Calculated properties

monoclinic ordered CuAlTe0.5S1.5 (No. 5), (001) surface | r2SCAN+rVV10 | E_vac − E_CBM (semilocal DFT) 3.86 eV | VBM depth below vacuum (semi-local functional) 5.45 eV
hexagonal EuYIn (No. 194), (11-24) surface | r2SCAN | work function Φ 3.09 eV
InZr6N4 (Cmcm), face: (1 3 0), rich: N | LDA | surface energy of the most stable (130) termination in the N-rich limit 1.69 J m⁻² | work function of the most stable (130) termination in the N-rich limit 3.54 eV
orthorhombic LaPdIn2 (No. 63) | r2SCAN | density 8.27 g/cm³ | energy relative to the most stable decomposition products 4 meV atom⁻¹ | E_coh per atom 3.98 eV per atom | DOS at the Fermi level 0.79 per eV per atom
tetragonal Tl2HgSnSe4 (No. 121) | a search for surface states (r2SCAN) (remark: may differ on a face or cut of like energy) | theoretical in-gap extent of unoccupied surface states below the bulk CBM 0.00 eV | theoretical extension of filled surface states into the gap from the valence band edge 0.00 eV | theoretical energy range of the band gap covered by surface states 0.00 eV
tetragonal Pd4Au3Pb (No. 139) | r2SCAN | magnetization M 0.00 μ_B/atom
monoclinic AgIn(SeO4)2 (No. 12) | r2SCANh | theoretical energy band gap 2.59 eV
Ag2ZnScF7 (Imm2) | r2SCAN | density 4.96 g/cm³ | energy relative to the most stable decomposition products 12 meV atom⁻¹ | E_coh per atom 4.25 eV per atom
orthorhombic Rb6Si10O23 (No. 38) | r2SCAN+rVV10 | magnetization M 0.00 μ_B/atom
tetragonal BaRh2P2 (No. 139) | r2SCAN | formation energy -1.10 eV per atom
orthorhombic LiGe2N3 (No. 36) | r2SCAN | density 4.86 g/cm³ | energy relative to the most stable decomposition products -120 meV atom⁻¹ | E_coh per atom 4.40 eV per atom
orthorhombic Hf2Ni3Al5 (No. 36) | r2SCAN | average energy of a set of vacancies 1.82 eV
Fe2Co13 (P-1) | r2SCAN | bulk modulus 206 GPa
Zr10ReSb5 (I422) | r2SCAN | formation energy -0.71 eV per atom
GdCu4Hg (F-43m), (110) surface | r2SCAN | surface formation energy 1.51 J m⁻²
tetragonal Pd7Au5 (No. 115) | r2SCAN | V/N 16.0 A^3/atom
ZrNiGe (P-62m) | r2SCAN | mean surface energy of the equilibrium morphology 1.642 J m⁻² | flatness of the Wulff construction 1.03 | elongation of the equilibrium crystal shape 1 | sphericity of the Wulff shape 0.94 | formation energy at a particle size of 5 nm -0.494 eV per atom
Ba8Sr7Rh(O2)16 (P1) | r2SCAN (remark: the magnetic order is undecided) | magnetization M 0.02 μ_B/atom
orthorhombic BiZr4Te3 (No. 59), (001) surface | r2SCAN+D4 | surface formation energy 0.19 J m⁻²
Fe8Pt (I4/mmm), interstitial Cl | r2SCAN | Cl binding energy (one added atom) -3.78 eV | ΔV_rel(Cl_i) 21.1 Å3 | net cell magnetic moment change ΔM for one added Cl atom 1 Bohr magnetons
triclinic LiAg5Cd4 (No. 2), (001) surface | r2SCAN | work function Φ 4.05 eV
trigonal Bi4As2Se3 (No. 164) | r2SCAN | V/N 29.6 A^3/atom
orthorhombic CaTaO2N (No. 26) | r2SCAN | magnetization M 0.00 μ_B/atom
orthorhombic Cs2CeO3 (No. 36) | HSE06 | theoretical energy band gap 4.05 eV